DFT results

| formula | system | theory | remark | result |
|---|---|---|---|---|
| pristine TiN(100) | MoO2Cl2 adsorbed on a full inhibitor layer of acetylacetone (enol) (bound by Hacac → C5H7O2* + ½ H2; 3.4 per nm²), less one molecule per cell,, surface cell area 1.78 nm², p = 10 Pa | transition-state theory on rev-vdW-DF2//r2SCAN+rVV10 | not checked against measurements; it binds more strongly between the inhibitors; the adsorbed precursor is ionized, so this holds only at about one per cell; with estimated vibrations | log10(equilibrium coverage) of the molecularly adsorbed species at 400 °C, as a fraction of sites and with reactions neglected -6.9 |
| amorphous Al2O3 with 7.2 OH per nm² | MoO2Cl2 adsorbed on a full inhibitor layer of benzotriazole (bound by benzotriazole + OH* → C6H4N3* + H2O; 3.6 per nm²), less one molecule per cell,, 1.11 nm² cell, gas at 10 Pa | transition-state theory on ωB97M-V//r2SCAN+rVV10 | not checked against measurements; one patch of a glass that a learned potential made; the slab has a lower form; with estimated vibrations | log10(equilibrium coverage) of the molecularly adsorbed species at 400 °C, as a fraction of sites and with reactions neglected -4.7 |
| OH-terminated amorphous SiO2 (4.1 OH nm⁻²) | dichlorodimethylsilane adsorbed, surface cell area 1.45 nm², p = 10 Pa | transition-state theory on ωB97M-V//r2SCAN+rVV10 | not checked against measurements; one patch of a glass that a learned potential made; the slab has a lower form | log10(equilibrium coverage) of the molecularly adsorbed species at 250 °C, as a fraction of sites and with reactions neglected -5.1 |
| clean Co(0001) | tetrakis(dimethylamido)hafnium adsorbed on a full inhibitor layer of (dimethylamino)trimethylsilane (bound by SiMe3(NMe2) → SiC5H14N* + ½ H2; 2.0 per nm²), less one molecule per cell,, surface cell area 1.47 nm², p = 10 Pa | transition-state theory on optB88-vdW//r2SCAN+rVV10 | not checked against measurements; with estimated vibrations | log10(equilibrium coverage) of the molecularly adsorbed species at 250 °C, as a fraction of sites and with reactions neglected -2.9 |
| OH-terminated amorphous HfO2 (6.7 OH nm⁻²) | dimethylbis(methylcyclopentadienyl)hafnium adsorbed on a full inhibitor layer of bis(dimethylamino)dimethylsilane (bound by SiMe2(NMe2)2 + H* → SiC4H12N* + C2H7N; 1.7 per nm²), surface cell area 1.19 nm², p = 10 Pa | transition-state theory on r2SCAN+rVV10 | not checked against measurements; crowded by its periodic images; one patch of a glass that a learned potential made; with estimated vibrations | log10(equilibrium coverage) of the molecularly adsorbed species at 250 °C, as a fraction of sites and with reactions neglected -8.9 |
| amorphous Si3N4 film surface with NH2 and NH site densities of 4.3 and 4.3 nm⁻², respectively | RuO4 adsorbed on a full inhibitor layer of butanoic acid (bound by nPrCOOH + NH2* → C4H7O2* + NH3; 4.3 per nm²), surface cell area 1.16 nm², p = 10 Pa | transition-state theory on r2SCAN+rVV10 | not checked against measurements; one patch of a glass that a learned potential made; the slab has a lower form; with estimated vibrations | log10(equilibrium coverage) of the molecularly adsorbed species at 250 °C, as a fraction of sites and with reactions neglected -6.5 |
| clean Cu(111) | RuO4 adsorbed on a full inhibitor layer of HCOOH (bound by HCOOH → CHO2* + ½ H2; 6.7 per nm²), surface cell area 1.48 nm², p = 10 Pa | transition-state theory on optB88-vdW//r2SCAN+rVV10 | not checked against measurements; the inhibitors move aside, over an unknown barrier; with estimated vibrations | log10(equilibrium coverage) of the molecularly adsorbed species at 250 °C, as a fraction of sites and with reactions neglected -2.3 |
| bare Mo(110) | methoxytrimethylsilane adsorbed, 1.12 nm² cell, gas at 10 Pa | transition-state theory on optB88-vdW//r2SCAN+rVV10 | not checked against measurements | log10(equilibrium coverage) of the molecularly adsorbed species at 250 °C, as a fraction of sites and with reactions neglected -5.4 |
| bare W(110) | dimethylbis(methylcyclopentadienyl)hafnium adsorbed on a full inhibitor layer of aniline (bound by aniline → C6H6N* + ½ H2; 2.0 per nm²), less one molecule per cell,, 1.48 nm² cell, gas at 10 Pa | transition-state theory on optB88-vdW//r2SCAN+rVV10 | not checked against measurements; with estimated vibrations | log10(equilibrium coverage) of the molecularly adsorbed species at 250 °C, as a fraction of sites and with reactions neglected -6.4 |
| clean Ru(0001) | bis(ethylcyclopentadienyl)ruthenium adsorbed on a full inhibitor layer of trimethylamine (bound by NMe3 → C3H8N* + ½ H2; 3.2 per nm²), less one molecule per cell,, surface cell area 1.57 nm², p = 10 Pa | transition-state theory on rev-vdW-DF2//r2SCAN+rVV10 | not checked against measurements; with estimated vibrations | log10(equilibrium coverage) of the molecularly adsorbed species at 250 °C, as a fraction of sites and with reactions neglected -7.3 |
| hydroxylated monoclinic ZrO2(-111) facet bearing 4.5 bridging OH groups per square nanometer | tetrakis(ethylmethylamido)hafnium adsorbed, surface cell area 1.33 nm², p = 10 Pa | transition-state theory on ωB97M-V//r2SCAN+rVV10 | not checked against measurements; includes a rearrangement of the surface | log10(equilibrium coverage) of the molecularly adsorbed species at 250 °C, as a fraction of sites and with reactions neglected 0.0 |
| OH-terminated amorphous TiO2 (4.1 OH nm⁻²) | (ethylcyclopentadienyl)(pyrrolyl)ruthenium adsorbed, surface cell area 1.46 nm², p = 10 Pa | transition-state theory on HSE06-D3(BJ)//r2SCAN+rVV10 | not checked against measurements; one patch of a glass that a learned potential made | log10(equilibrium coverage) of the molecularly adsorbed species at 250 °C, as a fraction of sites and with reactions neglected 0.0 |